First-principles data

crystal	theory	remark	result
cubic Cu(111) with a cubic ScPt3(111) overlayer, fit 4	r²SCAN+rVV10	-	work of separation 3.56 J/m²; shortest distance across 2.44 Å; contact potential -0.131 eV
cubic GaAs(100) with a cubic Cu3TaTe4(100) overlayer, fit 2	r²SCAN+rVV10	-	work of separation 0.899 J/m²; shortest distance across 2.38 Å; interface dipole -0.789 eV
I-42m V3S(110) on Fm-3m Al(100), fit 2	r²SCAN+rVV10	-	work of separation 2.59 J/m²; shortest distance across 2.50 Å; contact potential -0.758 eV
I41/amd Sn(101) on Pnma ZrGe(010), fit 2	r²SCAN+rVV10	-	work of separation 1.68 J/m²; shortest distance across 2.75 Å; contact potential 0.551 eV
Pnma PtGe(001) on P21/m In6S7(100)	r²SCAN+rVV10	this method failed a lab check: work of separation	work of separation 1.26 J/m²
trigonal SrZn2As2(0001) with a cubic Au(111) overlayer, fit 2	r²SCAN+rVV10	this method failed a lab check: work of separation	work of separation 1.28 J/m²
Pnma YCuS2(100) on P-3m1 Nd2O2Se(01-11)	r²SCAN+rVV10	-	work of separation 0.869 J/m²; shortest distance across 2.21 Å; interface dipole 1.36 eV
rhombohedral GeTe(11-20) with a cubic SnTe(100) overlayer	r²SCAN+rVV10	-	work of separation 0.516 J/m²; shortest distance across 2.97 Å; interface dipole -0.335 eV